According to PBEsol, ZnAgAu2 [P4/mmm, tetragonal] has a bulk elastic modulus of 144 GPa.